| crystal | symmetry | case | theory | remark | result |
|---|---|---|---|---|---|
| Mo$_3$Al$_8$ | C2/m, no. 12 | anti-site disordering, S$_{LRO}$ = 0.01, versus 1 for the ordered crystal and 0 for random site occupancy | PBEsol | a cell changed shape, which a film might not allow | RMS atomic displacement from lattice sites 0.19 Å; largest principal strain against the perfect crystal at equal volume (in any cell, uncertain by up to 2 points) 7.6 % |
| Cl at the coincidence interface of Ir(111) with β-Si3N4(0001) | - | one solute atom per 1.60 nm², matched at 25:3 surface cells, rotated by 30°, Si3N4 strained by 3.2% and 3.2% | RPBE | not checked against measurements; an idealized interface, with no sites tried inside the Si3N4 | E$_{seg}$,min (from a bulk Ir substitutional site, negative if bound) -3.77 eV |
| Mg$_3$Ba$_2$Si$_4$ | C2/m, no. 12 | r2SCAN-relaxed structure, b < a < c | PBEsol | - | ⟨v$_F$⟩ 3.57 ×10⁵ m/s |
| perovskite SrTiO3 with 1 In for Ti and 1 Ta for Ti in 4 formula units | - | lowest arrangement found, stress-free, space group P1, pseudocubic axes a ≤ b ≤ c | LDA | not checked against measurements; omits the quantum motion that keeps real SrTiO3 non-polar; includes local shifts around the defects | mean polar off-centring of titanium along the a axis 0.056 Å; mean polar displacement Δ_Ti along b 0.046 Å; average polar shift of Ti in the c direction 0.005 Å |
| non-crystalline In–Ga–Zn oxide with [In]:[Ga]:[Zn] = 1:1:4 | - | O atom (bonded to 2 Ga and 1 Zn; 2.90 Å from the defect) at an O vacancy holding two H (charge +2; as one H on metal and a hydroxyl; the missing O was bonded to 2 Ga and 1 Zn; nearest metals Ga at 1.8 Å, Zn at 1.9 Å, Ga at 2.0 Å, Ga at 3.2 Å and Ga at 3.4 Å) | HSE06 on r2SCAN geometries | such values missed their lab check; a learned potential made the glass | ¹⁷O quadrupolar coupling constant C_Q 4.96 MHz |
| HfO$_2$ | P4$_2$/nmc, no. 137 | substitutional Cr on the Hf site, dopant-favourable growth limit, (Δμ_Cr, Δμ_Hf) = (-4.49, -9.07) eV with respect to the elements | r2SCAN with HSE06 band edges | not checked against measurements | ΔE$_f$(q = +2) with the Fermi energy at the VBM -2.12 eV; ΔE$_f$(q = +1) with the Fermi energy at the VBM -0.44 eV; ΔE$_f$(q = 0) with the Fermi energy at the VBM 1.35 eV; ΔE$_f$(q = -1) with the Fermi energy at the VBM 3.83 eV; ΔE$_f$(q = -2) with the Fermi energy at the VBM 8.30 eV; ΔE$_f$(q = -3) with the Fermi energy at the VBM 13.96 eV |
| YRu4Sn6 | I-42m | r2SCAN structure | r2SCAN + SOC + Boltzmann transport with a constant mean free path | the same calculation in r2SCAN missed its lab check | weak-field ordinary Hall coefficient at 295 K with the magnetic field along the a axis 4.15 ×10⁻¹⁰ m³/C; R$_H$ (ordinary, B → 0, B ∥ c, T = 295 K, negative if electron-like) 10.7 ×10⁻¹⁰ m³/C; ordinary Hall effect (OHE) coefficient averaged over orientations at 295 K (weak field, negative for electrons) 6.33 ×10⁻¹⁰ m³/C |
| unsupported (100) thin film of brookite-phase TiO$_2$ with 6 cation layers | - | indices based on a 9.2 × 5.4 × 5.1 Å unit cell, bare surfaces | r2SCAN+rVV10 | not checked against measurements; these methods wrongly put other TiO2 phases below rutile | relative energy with respect to the bulk rutile phase (P42/mnm) 382.3 meV per cation; bulk energy difference ΔE (parent crystal minus P42/mnm rutile) -15.8 meV per cation |
| near-interfacial V_O defect with one N atom added, a-SiO$_2$ on a-InGaZnO$_4$, model #2 | - | distance from interface 2 into the amorphous SiO$_2$: 1.8 Å | HSE06 | one site in one model; this method missed its lab check | +3/+2 trap level above the valence band edge of amorphous InGaZnO$_4$ 0.53 eV; +2/+1 trap level above the valence band edge of amorphous InGaZnO$_4$ 1.13 eV; +1/0 trap level above the valence band edge of amorphous InGaZnO$_4$ 1.62 eV; 0/-1 trap level above the valence band edge of amorphous InGaZnO$_4$ 2.12 eV |
| short-circuited Nb(110)/HfO$_2$(001)/Nb(110) capacitor with a polar Pca2_1 film | - | t = 8 cation planes, Nb (bcc) strained to film, abrupt, single-domain, P relative to Fm-3m fluorite | LDA on r2SCAN+rVV10 geometries | not checked against measurements | electric field in the film perpendicular to the interfaces (positive in the polarisation direction) 1.4 MV/cm |
| surface reaction MoCl_ad → Mo_ad + Cl_ad on Si/Mo(321) (Si precoverage 16.2 atoms nm⁻²) | - | 1.11 nm² surface supercell | r2SCAN+rVV10//rev-vdW-DF2 | this method puts whole depositions too far uphill; the surface itself rearranges; the layer rearranges into a higher form than its reference, and a lower one may exist | energy of reaction with all species adsorbed separately 0.42 eV |
| polar orthorhombic (Pca21) ZrO2 with Ti on 6.25% of the cation sites | - | (001) film at -3% biaxial strain, one quasi-random Zr30Ti2O64 cell, uniform polarization reversal through the tetragonal structure | r2SCAN | the same calculation in r2SCAN+rVV10 missed its lab check; real films switch at far lower fields | intrinsic coercive field from the maximum slope of the switching path, forward 12.1 MV/cm; E$_c$,int from the path's maximum slope, backward direction 12.2 MV/cm |
| amorphous Al2O3 with 7.2 OH per nm² | - | reaction [C2H3O2]* + Mo(C6H6)2 → [C2H3O2]Mo(C6H6)* + C6H6 at a full inhibitor layer of acetic acid (bound by AcOH + OH* → C2H3O2* + H2O; 5.4 per nm²), less one molecule per cell,, 1.11 nm² cell | HSE06-D3(BJ)//r2SCAN+rVV10 | not checked against measurements; a structure isn't fully relaxed; one patch of a glass that a learned potential made; the reference layer relaxed to a lower form; the slab has a lower form | ΔE$_r$ for non-interacting reactants going to non-interacting products 1.23 eV |
| fluorinated β-Ga2O3(010), with 11.6 F per nm² | - | reaction GaCl* + 2 F* → Ga vacancy + GaF2Cl(g) at a top Ga atom (originally bonded to 3 F and 2 O), 1.37 nm² cell | r2SCAN+rVV10 | not checked against measurements; the surface is metastable, as it has a lower form | energy cost of releasing the etch product from the surface into the gas phase 4.94 eV |
| Si–O bond cleavage in Si(OSiH$_3$)F$_2$-OSiH$_3$ (a cluster model of SiO$_2$) by HF$_2$⁻ in aqueous solution | - | extra explicit waters: 3, etchant: 1 M, mechanism: associative | B3LYP-D4/C-PCM | this method missed its lab check | free-energy increase ΔG at 25 °C between the two states identified by ωB97M-V as setting the barrier 50.5 kJ/mol |
| amorphous SiO2 with 4.1 OH per nm² | - | HfCl4 adsorbed on a full inhibitor layer of (dimethylamino)trimethylsilane (bound by SiMe3(NMe2) + H* → SiC3H9* + C2H7N; 2.8 per nm²), 1.45 nm² cell, gas at 10 Pa | transition-state theory on HSE06-D3(BJ)//r2SCAN+rVV10 | not checked against measurements; one patch of a glass that a learned potential made; the slab has a lower form; with estimated vibrations | base-10 logarithm of the equilibrium fractional coverage of the intact adsorbate at 250 °C, without reactions -7.0 |